First-principles data

formula & symmetry & system & functional & remark & result \\
\hline
the reaction WOCl* → WCl* + O* on W(110) & - & - & harmonic transition-state theory on RPBE//rev-vdW-DF2 & - & log10 of the forward rate constant in s⁻¹ (200 °C) 4.1; log10 of the forward rate constant in s⁻¹ (300 °C) 5.7; log10 of the forward rate constant in s⁻¹ (400 °C) 6.9; log10 of the backward rate constant in s⁻¹ (300 °C, per site at unit coverages) 4.4 \\
coherently strained Nb film on clean W-terminated WC(0001) & - & - & GGA-PBEsol & the same calculation in r2SCAN+rVV10 missed its lab check on wetting; the program warned about an electronic state & binding energy per atom of the first monolayer against free atoms (positive if bound) 7.77 eV \\
bare Cu(111) & - & RuO4 adsorbed on a full inhibitor layer of pivalic acid (bound by tBuCOOH → C5H9O2* + ½ H2; 3.4 per nm²), less one molecule per cell,, 1.48 nm² cell, gas at 10 Pa & transition-state theory on rev-vdW-DF2//r2SCAN+rVV10 & not checked against measurements; the inhibitors move aside, over an unknown barrier; with estimated vibrations & log10 of the equilibrium fractional coverage by the intact molecule, ignoring reactions (250 °C) 0.0 \\
gas-phase DEA channel Rh(OAc) + e⁻ → Rh⁻ + OAc & - & - & r2SCAN-D4//ωB97X-D3(BJ) & not checked against measurements; an atom's spin-orbit lowering may be too small & thermochemical threshold energy at 0 K 2.33 eV \\
pristine (0001) face of the α polymorph of Al$_2$O$_3$ & - & ordered monolayer of the thiol C6HF5S (R-SH → RS* + H*, R = pentafluorophenyl, H* on a surface anion), packing density 2.56 molecules/nm², 1 per supercell & r2SCAN+rVV10 on rev-vdW-DF2 geometries & this kind of calculation missed its lab check; such changes were mostly too negative & change in work function on coating (the step in the vacuum level, with no band bending) 0.65 eV \\
β-Si3N4 & P63/m & interstitial Pt, net spin 0 μB at charge +2 and 1 μB at charge +1 & r²SCAN & the spin is unsure; a lower electronic state was found; such values missed their lab check & emission width at 0 K (electron capture at charge +2) 0.62 eV \\
cubic boron nitride & - & point defect W$_{B}$ & r2SCAN with HSE06 band edges & an unsure finite-size correction & zero phonon line (electron capture at charge +2) 4.40 eV; relaxation energy (electron capture at charge +2) 0.53 eV; mean phonon energy (electron capture at charge +2) 126 meV; lower bound on the Huang Rhys factor (electron capture at charge +2) 4.2; classical barrier to nonradiative capture (electron capture at charge +2) 7.10 eV; emission width at 300 K (electron capture at charge +2) 0.61 eV \\
a free-standing (110) film of 4 cation layers cut from rutile (P42/mnm) SnO2 & - & at +2% biaxial strain, bare & r2SCAN+rVV10 & not checked against measurements & mean bond length of O bound to 2 cations (at the surface) 1.99 Å; mean Bader charge of O bound to 2 cations (at the surface) -1.19 e; mean bond length of O bound to 3 cations (at the surface) 2.11 Å; mean Bader charge of O bound to 3 cations (at the surface) -1.24 e \\
amorphous In-Zn-O with In:Zn = 1:5 & - & O atom (neighbours Zn at 1.92 Å (which has 4 O), Zn at 1.98 Å (4 O), In at 2.06 Å (5 O); 2.48 Å from the defect) at interstitial H (charge 0; as H on metal; nearest metals Zn at 1.7 Å, Zn at 1.7 Å, Zn at 2.4 Å, Zn at 2.5 Å and Zn at 2.9 Å) & r²SCAN & a learned potential made the glass; the structure isn't a minimum in HSE06; this form is never the stable one in HSE06 & isotropic ¹⁷O hyperfine coupling -29.3 MHz; principal ¹⁷O hyperfine value (smallest in size) -8.9 MHz; principal ¹⁷O hyperfine value (middle in size) -9.3 MHz; principal ¹⁷O hyperfine value (largest in size) -69.7 MHz \\
bare Ru(0001) & - & reaction RuO4 → RuO3* + O* at a full inhibitor layer of bis(dimethylamino)dimethylsilane (bound by SiMe2(NMe2)2 → SiC6H17N2* + ½ H2; 1.9 per nm²), 1.57 nm² cell & r2SCAN+rVV10 & not checked against measurements; from a constrained structure, not a true saddle; the inhibitors move aside, over an unknown barrier & transition-state energy (relative to the separated reactants) -4.30 eV; shift of the transition-state energy by the inhibitor (inhibited less uninhibited surface, each at its best site) 0.96 eV \\
gas-phase reaction Ru(EtCp)(dmpd) + Si(OH)4 → Ru(OSi(OH)3)(dmpd) + EtCpH & - & second reactant: a molecular model of a silanol, in a model with no Si-H; surface modeled: silica; EtCpH: 1-ethylcyclopentadiene, dmpd: 2,4-dimethylpentadienyl & ωB97X-D3(BJ) & - & H-C distance (new bond in the second product) 1.11 Å; H-C Mayer bond order (new bond in the second product) 0.92 \\
Ba-doped polar orthorhombic ZrO$_2$ (Pca2₁) with Ba on 3.12% of cation sites and charge-compensating vacancies on 1.56% of O sites & - & film orientation (111), biaxial strain +1%, alloy model: one Zr$_{31}$BaO$_{63}$ SQS, domain state: single, tensor axes: 1 = long axis, 3 = P direction from the fluorite reference & r2SCAN+rVV10 & not checked against measurements & elastic constant C11 326 GPa; elastic constant C22 344 GPa; elastic constant C33 349 GPa; elastic constant C23 111 GPa; elastic constant C13 93 GPa; elastic constant C12 118 GPa \\